DFT results

A pair made of Cu in an interstitial position and Si on the Hf site (Cu_i–Si_Hf) in monoclinic HfO2 (charge +1, atom: Cu with 5 O at 1.93 to 2.21 Å, 1 Si at 2.34 Å and 1 Hf at 2.80 Å, part of the defect) was studied in r2SCAN, where its net Bader charge on Cu in the ground state equals 0.67 e.
interstitial Cu in amorphous Ga2O3 (charge: +1, configurational average over supercells) was studied in r2SCAN (remark: a learned potential made the glass), where its Bader charge of Cu at the start of migration equals 0.70 e, its total magnetic moment in the initial state of migration equals 0.0 μ_B, its closest-atom distance from Cu at the starting site for migration equals 1.81 angstrom and its E_strain of the glass (initial state of migration) equals 0.70 eV.
Within r2SCAN, Cu on Ga's site next to Si on As's site in zinc-blende GaAs in F-43m (charge -1, atom: Cu with 3 As at 2.35 Å and 1 Si at 2.40 Å, part of the defect) is found to have a net Bader charge on Cu in the ground state of 0.09 e.
A pair made of an O monovacancy and Zn on the Cu site (VO–ZnCu) in cuprite (Cu2O) (charge -1, atom: Cu with 1 O at 1.94 Å, 2 Cu at 2.34 to 2.38 Å and 1 Zn at 2.58 Å, 1.5 Å from the defect) was studied in r2SCAN, where its net Bader charge on Cu in the ground state equals 0.19 e and its defect-induced change in the Bader charge on copper equals -0.36 e.
Within r2SCAN, CuZn in Pm-3m, no. 221 is found to have a net Bader charge of Cu on the site with 8 Zn and 6 Cu nearest neighbors of -0.19 e and a net Bader charge of Zn on the site with 8 Cu and 6 Zn nearest neighbors of 0.19 e.
Cu on the Si site (CuSi) in RhSi in Pnma, no. 62 was studied in r2SCAN, where its Bader charge on Cu equals 0.08 e, its magnetic moment on the Cu atom equals 0 μ_B, its defect relaxation volume equals 0.3 Å3, its nearest Cu–Si separation equals 2.50 angstrom and its nearest Cu–Rh separation equals 2.52 angstrom.
A surface Cu atom (bonded to 9 Cu, and to I of the adsorbate; level with the adsorbate-free surface's top heavy atom; one of 3 alike) beside intact adsorbed CF3I on uncovered (111) face of copper (at a coverage of 1.14/nm²) was studied in r²SCAN on r²SCAN+rVV10 geometries, where its Cu Bader charge (ground state) equals 0.03 e, its Bader charge of Cu with the core hole (hole charge included) equals 0.54 e and its range of initial-state Cu 2p3/2 core-level shifts among like atoms (max − min) equals 0.09 eV.